Q: What does r2SCAN give for an O atom (bonded to 4 In; 3.68 Å from the defect) at an O vacancy holding two H (charge +2; as one H on metal and a hydroxyl; the missing O was bonded to 4 In; nearest metals In at 2.0 Å, In at 2.3 Å, In at 2.4 Å, In at 2.9 Å and In at 4.0 Å) in amorphous In<sub>2</sub>O<sub>3</sub> (remark: not checked against measurements; a learned potential made the glass; without the cell's charged background, about 0.2 eV higher per unit of positive charge; with the core hole its sign may differ)?
A: The initial-state O 1s binding energy relative to the average for oxygen in the defect-free film is 0.04 eV and the initial-state O 1s core-level binding energy shift relative to the same atom in the defect-free structure is 0.06 eV.

Task: estimate the r2SCAN result for interstitial B at the coincidence interface of Si-terminated NiSi2(111) with O-terminated α-quartz SiO2(0001) (area per solute 0.88 nm², supercell with 7:4 surface cells, rotation angle 19.1°, in-plane strains in SiO<sub>2</sub> of 2.4% and 2.4%) (remark: not checked against measurements; an idealized interface, with no sites tried inside the SiO2; the partner has distorted; may depend strongly on the coverage).
Answer: segregation energy at the most stable site, relative to an interstitial site in bulk NiSi<sub>2</sub> (negative = favourable) -3.02 eV

Q: What does DD-PBE0 on HSE06 geometries give for Zn on Al's site next to interstitial H in α-Al2O3 in R-3c (charge +1, spin 1/2, about C1 symmetry, nucleus: Al with 6 O at 1.82 to 1.98 Å, 1.89 Å from the atom with the most spin)?
A: The quadrupole coupling constant C<sub>Q</sub>(²⁷Al) is -2.66 MHz and the local spin population from Voronoi analysis is -0.009 electrons.

Task: estimate the HSE06 result for the (N<sub>O</sub>–v<sub>Y</sub>) defect complex in cubic Y<sub>2</sub>O<sub>3</sub> (charge -1, spin 1/2, on the Y site with 6 O at a mean 2.28 Å, about C1 symmetry, nucleus: O with 1 N at 1.38 Å and 2 Y at 2.37 to 2.44 Å, 1.38 Å from the atom with the most spin) (remark: this charge is never the stable one).
Answer: ¹⁷O isotropic hyperfine coupling constant -24.2 MHz, ¹⁷O anisotropic hfi parameter (A∥ − a)/2 -37.1 MHz, ¹⁷O C<sub>Q</sub> -11.5 MHz, electric field gradient asymmetry parameter 0.50, local spin population from Voronoi analysis 0.205 electrons and s-orbital spin population in the atom's PAW sphere 0.004 electrons